Computed values

ωB97M-V//ωB97X-D3(BJ) predicts that the reactant complex of the gas-phase ligand exchange MoCp(CO)2(NO) + Al(CH3)3 → Mo(CH3)(CO)2(NO) + Al(CH3)2Cp (singlet) (remark: not checked against measurements) has a 298 K enthalpy referenced to the isolated reactants of -57.5 kJ/mol.

PBE0-D3(BJ)//ωB97X-D3(BJ) gives an intermediate of the gas-phase silylation Rh(MeCp)(chd) + SiH4 → Rh(SiH3)(chd) + MeCpH (singlet, whose only reacting bonds are the old Rh-C and the new Rh-Si, off the path; MeCpH: 1-methylcyclopentadiene, chd: 1,3-cyclohexadiene) (remark: not checked against measurements) a 298 K enthalpy referenced to the isolated reactants of -21.0 kJ/mol.

PW6B95-D3(BJ)//ωB97X-D3(BJ) predicts that the reactant complex of the gas-phase ligand exchange WH3Cl2 + AlH3 → WH4Cl + AlH2Cl (doublet) (remark: not checked against measurements; strong spin-orbit coupling is left out) has a 298 K enthalpy referenced to the isolated reactants of -147.5 kJ/mol.

PW6B95-D3(BJ)//ωB97X-D3(BJ) gives the product complex of the gas-phase ligand exchange Ti(CH3CH(CH3)O)4 + Si2H6 → TiH(CH3CH(CH3)O)3 + CH3CH(CH3)OSiH2SiH3 (singlet) (remark: not checked against measurements) a 298 K enthalpy referenced to the isolated reactants of 21.6 kJ/mol.

PBE0-D3(BJ)//ωB97X-D3(BJ) gives the reactant complex of the gas-phase oxidative addition IrH(PF3)3 + N2H4 → IrH(NH2)2(PF3)3 (singlet) (remark: not checked against measurements; strong spin-orbit coupling is left out) a 298 K enthalpy referenced to the isolated reactants of -87.7 kJ/mol.

ωB97M-V//ωB97X-D3(BJ) predicts that the pre-reaction complex of the gas-phase protolysis W(CH3)4(OH)2 + H2O → W(CH3)3(OH)3 + CH4 (singlet) (remark: not checked against measurements) has a 298 K enthalpy referenced to the isolated reactants of -22.9 kJ/mol.

ωB97M-V//ωB97X-D3(BJ) predicts that the reactant complex of the gas-phase abstraction Rh(EtCp)(chd) + OH → Rh(cyclo[C(CHCH3)CHCHCHCH])(chd) + H2O (doublet; chd: 1,3-cyclohexadiene) (remark: not checked against measurements) has a 298 K enthalpy referenced to the isolated reactants of -150.0 kJ/mol.

PBE0-D3(BJ)//ωB97X-D3(BJ) gives the Al(CH3)3···NH2 pre-reaction complex for gas-phase abstraction leading to Al(CH2)(CH3)2 + NH3 (doublet) (remark: not checked against measurements) a 298 K enthalpy referenced to the isolated reactants of -129.9 kJ/mol.